First-principles data

At the r²SCAN level, a Ga atom (with a share of the trapped electrons; neighbours O at 1.85, 1.86 and 2.13 Å; nearest metal Ga at 2.41 Å; 2.76 Å from the defect) at interstitial H (charge -1; as a hydroxyl; nearest metals Zn at 2.2 Å, Zn at 2.5 Å, Ga at 2.7 Å, Ga at 2.8 Å and Ga at 3.0 Å) in a-Ga-Zn-O (cation ratio Ga:Zn = 1:1) (remark: a learned potential made the glass; metals trap two of the electrons) shows a change in s-orbital occupation in the atomic sphere relative to the same atom in the defect-free structure of 0.09.

According to r²SCAN, an In atom (with a share of the trapped electrons; neighbours O at 2.12, 2.20, 2.34 and 2.50 Å; nearest metal Ga at 2.67 Å; 1.83 Å from the defect) at an O vacancy holding one H (charge -1; as H on metal; the missing O was bonded to 1 In, 1 Ga and 1 Zn; nearest metals Ga at 1.5 Å, In at 1.8 Å, Zn at 2.3 Å, In at 3.4 Å and Ga at 3.6 Å) in a-InGaZnO (In:Ga:Zn = 1:4:1) (remark: a learned potential made the glass; metals trap two of the electrons, and in HSE06 such forms are almost never as stable as charge +1) has a change in s-orbital occupation in the atomic sphere relative to the same atom in the defect-free structure of 0.16.

According to r²SCAN, a Ga atom (with a share of the trapped electrons; neighbours O at 1.82, 1.88 and 1.94 Å; nearest metal Zn at 2.45 Å; 1.28 Å from the defect) at an O vacancy (charge 0; the missing O was bonded to 1 In, 1 Ga and 2 Zn; nearest metals Ga at 1.3 Å, Zn at 1.8 Å, Zn at 1.9 Å, In at 2.4 Å and In at 3.3 Å) in a-InGaZnO (In:Ga:Zn = 2:3:1) (remark: a learned potential made the glass) has a change in s-orbital occupation in the atomic sphere relative to the same atom in the defect-free structure of 0.10.

At the r²SCAN level, an In atom (with a share of the trapped electrons; neighbours O at 2.11, 2.21, 2.21 and 2.57 Å; nearest metal Zn at 2.55 Å; 3.24 Å from the defect) at interstitial H (charge -1; as a hydroxyl; nearest metals Zn at 2.4 Å, Zn at 2.4 Å, Zn at 2.7 Å, Zn at 2.7 Å and Zn at 3.0 Å) in amorphous In-Zn oxide (In:Zn = 1:5) (remark: a learned potential made the glass; it may ionize in a larger cell; metals trap two of the electrons, and in HSE06 such forms are almost never as stable as charge +1; includes a lasting rearrangement of the glass) shows a change in s-orbital occupation in the atomic sphere relative to the same atom in the defect-free structure of 0.19.

According to r²SCAN, a Ga atom (with a share of the trapped electrons; neighbours O at 1.90, 1.91, 2.07 and 2.12 Å; nearest metal Ga at 2.60 Å; 1.85 Å from the defect) at an O vacancy holding one H (charge -1; as H on metal; the missing O was bonded to 1 In and 2 Ga; nearest metals Ga at 1.8 Å, Ga at 2.0 Å, In at 2.4 Å, Ga at 2.8 Å and In at 3.1 Å) in a-In-Ga-O (cation ratio In:Ga = 2:1) (remark: a learned potential made the glass; it may ionize in a larger cell; metals trap two of the electrons, and in HSE06 such forms are almost never as stable as charge +1) has a change in s-orbital occupation in the atomic sphere relative to the same atom in the defect-free structure of 0.09.

At the r²SCAN level, a Ga atom (with a share of the trapped electrons; neighbours O at 1.87, 1.94 and 1.98 Å; nearest metal In at 2.69 Å; 2.42 Å from the defect) at interstitial H (charge -1; as a hydroxyl; nearest metals Ga at 2.4 Å, Ga at 2.7 Å, Ga at 2.7 Å, Zn at 2.7 Å and Zn at 2.7 Å) in a-InGaZnO (In:Ga:Zn = 1:3:2) (remark: a learned potential made the glass; metals trap two of the electrons, and in HSE06 such forms are almost never as stable as charge +1; includes a lasting rearrangement of the glass) shows a change in s-orbital occupation in the atomic sphere relative to the same atom in the defect-free structure of 0.11.

According to r²SCAN, an In atom (with a share of the trapped electrons; neighbours O at 2.12, 2.22, 2.29 and 2.38 Å; nearest metal Zn at 2.84 Å; 1.95 Å from the defect) at an O vacancy with one H 3.6 Å away (charge -1; as H on metal; the missing O was bonded to 1 In and 3 Zn; the metals nearest to the vacant site are In at 2.0 Å, Zn at 2.1 Å, In at 2.4 Å, In at 2.6 Å and Zn at 3.1 Å) in a-In-Zn-O (cation ratio In:Zn = 1:1) (remark: a learned potential made the glass; it may ionize in a larger cell; metals trap two of the electrons, and in HSE06 such forms are almost never as stable as charge +1) has a change in s-orbital occupation in the atomic sphere relative to the same atom in the defect-free structure of 0.19.

According to r²SCAN, a Zn atom (with a share of the trapped electrons; neighbours O at 1.92 and 1.94 Å; nearest metal In at 2.69 Å; 1.75 Å from the defect) at an O vacancy (charge 0; the missing O was bonded to 1 In and 3 Zn; nearest metals Zn at 1.7 Å, In at 2.4 Å, Zn at 2.4 Å, Zn at 2.7 Å and Zn at 3.0 Å) in a-In-Zn-O (cation ratio In:Zn = 1:2) (remark: a learned potential made the glass) has a change in s-orbital occupation in the atomic sphere relative to the same atom in the defect-free structure of 0.08.

At the r²SCAN level, a Ga atom (with a share of the trapped electrons; neighbours O at 1.91, 1.93 and 1.94 Å; nearest metal Zn at 2.37 Å; 4.08 Å from the defect) at an O vacancy holding one H (charge -1; as H on metal; the missing O was bonded to 2 Ga and 2 Zn; nearest metals Ga at 1.6 Å, Ga at 2.1 Å, Zn at 2.4 Å, Zn at 3.3 Å and Zn at 3.4 Å) in a-Ga-Zn-O (cation ratio Ga:Zn = 2:1) (remark: a learned potential made the glass; metals trap two of the electrons; includes a lasting rearrangement of the glass) shows a change in s-orbital occupation in the atomic sphere relative to the same atom in the defect-free structure of 0.13.

At the r²SCAN level, an In atom (with a share of the trapped electrons; neighbours O at 2.17, 2.19, 2.25, 2.43 and 2.57 Å; nearest metal Zn at 2.69 Å; 1.89 Å from the defect) at an O vacancy (charge 0; the missing O was bonded to 2 In and 2 Zn; nearest metals Zn at 1.6 Å, In at 1.9 Å, In at 2.4 Å, Zn at 2.6 Å and Ga at 3.3 Å) in a-InGaZnO (In:Ga:Zn = 1:1:2) (remark: a learned potential made the glass) shows a change in s-orbital occupation in the atomic sphere relative to the same atom in the defect-free structure of 0.11.